TaFeBa2O6 [Fm-3m, #225] was studied in rev-vdW-DF2 (remark: not the ground state), where its net magnetic moment equals 0.5 μB/atom.
Within DFT (LDA), TiMoS3Te [P3m1] is found to have a net magnetic moment of 0.0 μB/atom.
MnFe [Pm-3m, #221] was studied in rSCAN, where its net magnetic moment equals 3.1 μB/atom.
Zn2MnBa2P2O2 [I4/mmm, #139] was studied in DFT-PBEsol, where its net magnetic moment equals 0.5 μB/atom.
Within r²SCAN+D3(BJ), VRbF3 [Pm-3m, #221] is found to have a net magnetic moment of 0.0 μB/atom.
Within OFR2, Al4CoPtRh2 [R-3m, #166] is found to have a net magnetic moment of 0.2 μB/atom.
Ni2Y [Fd-3m, #227] (on the lattice of CmNi2) was studied in DFT-r2SCAN, where its net magnetic moment equals 0.0 μB/atom.
Fe2DyO6 [P-31m, #162] was studied in TASK, where its net magnetic moment equals 0.2 μB/atom.
Within PBEsol+SOC, CoFe7N2 [I4/mmm, #139] is found to have a net magnetic moment of 1.8 μB/atom.
Within DFT-PBEsol, MoAg2BaS4 [I222, #23] (remark: not the ground state) is found to have a net magnetic moment of 0.2 μB/atom.
Mn3Mg3Se4Te2 [P3m1, #156] (+3% biaxial strain in the (0001) plane, other dimensions held) was studied in DFT-r2SCAN (remark: not the ground state), where its net magnetic moment equals 1.2 μB/atom.
Within DFT-PBEsol, Pd5CuTi2 [I4/mmm, #139] is found to have a net magnetic moment of 0.1 μB/atom.
L12 GaFe3 was studied in r²SCAN+SOC, where its net magnetic moment equals 1.8 μB/atom.
YSmO2Br2 [Imma, #74] was studied in M05-2X, where its net magnetic moment equals 0.8 μB/atom.
Within DFT-PBEsol, L12 PtMn3 (+1.2% uniaxial strain along [110]) (remark: doubtful) is found to have a net magnetic moment of 0.3 μB/atom.
NiSr2O2F2 [I4/mmm, #139] was studied in DFT-PBEsol, where its net magnetic moment equals 0.1 μB/atom.